According to r²SCAN, against HSE06's band edges, interstitial Cl in Mg2GeO4 (Pnma) has a donor level below the CBM of 2.74 eV and a trap depth of the deepest defect level, relative to the nearest band edge of 2.73 eV.